- PaCe$_2$Tl$_2$S$_6$ (C2/m): r2SCAN+rVV10 shifted to the HSE06 gap RI (long-wavelength limit) 2.32, electronic contribution to the dielectric constant 5.38, 589 nm refractive index 2.60, static electronic birefringence 0.112, optical birefringence at 589 nm 0.307, direct-transition absorption onset at α = 1 × 10⁴ cm⁻¹ 2.13 eV
- Ga$_6$AuY (P4/mmm), 197Au Mössbauer effect: r2SCAN QS(Au) 1.08 mm/s, V$_{zz}$(Au) 10.2 ×10²¹ V/m², Au quadrupolar asymmetry parameter η$_Q$ 0.00
- IrMnTi$_2$ (P4/mmm): r2SCAN V$_{zz}$(Ir) -11.8 ×10²¹ V/m², Ir quadrupolar asymmetry parameter η$_Q$ 0.00, modulus of the iridium nuclear quadrupole coupling e²Qq/h 233 MHz, highest Ir NQR frequency 117 MHz
- PaPuBr6 (C2/m): r2SCAN+rVV10 Pa 6d PDOS per atom integrated over occupied states 2.0, Pa 5f PDOS per atom integrated over occupied states 2.0, band center ε_5f − E$_F$ of occupied Pa states -1.39 eV, Pu 6d PDOS per atom integrated over occupied states 1.5, Pu 5f PDOS per atom integrated over occupied states 5.7, band center ε_5f − E$_F$ of occupied Pu states -0.69 eV
- TaC(100)/1L-arsenene junction: r2SCAN+rVV10 sheet-induced vacuum level shift 0.339 eV
- AgIn2AsS2 (I-4m2), Mn on In's site, in the growth that favours it most: r2SCAN+rVV10 with HSE06 band edges formation energy E$_f$ of the defect with charge 0 for a Fermi level at the top of the valence band 1.04 eV
- SnAuPd$_6$ (C2/m): r2SCAN V$_{zz}$(Au) -0.53 ×10²¹ V/m², Au quadrupolar asymmetry parameter η$_Q$ 0.56, modulus of the gold nuclear quadrupole coupling e²Qq/h 7.00 MHz, highest Au NQR frequency 3.68 MHz
- CoIrAl2 (P4/mmm): r2SCAN modulus of the iridium nuclear quadrupole coupling e²Qq/h 45.4 MHz, highest Ir NQR frequency 22.7 MHz
- SnV$_2$Nb (P4/mmm): r2SCAN+SOC anisotropy constant K -0.12 MJ/m³, magnetocrystalline anisotropy energy -0.026 meV per magnetic atom
- NbLi$_3$O$_4$ (P2/c), native O interstitial ($\mathrm{O_{i}}$), in the growth that favours it most: r2SCAN with HSE06 band edges formation energy E$_f$ of the defect with charge +3 for a Fermi level at the top of the valence band -0.39 eV
- Ir$_2$Ca$_2$O$_7$ (Fd$\bar{3}$m): r2SCAN reflectivity at 450 nm 9 %, reflectivity at 550 nm 8 %, reflectivity at 633 nm 32 %, reflectivity at 650 nm 54 %
- Ag2Al2SeS3 (C2): r2SCAN (remark: signs depend on the cell's orientation) second-order nonlinear coefficient d$_{23}$ -4.95 pm/V, second-order nonlinear coefficient d$_{14}$ -3.75 pm/V, second-order nonlinear coefficient d$_{16}$ 2.72 pm/V, second-order nonlinear coefficient d$_{22}$ -1.25 pm/V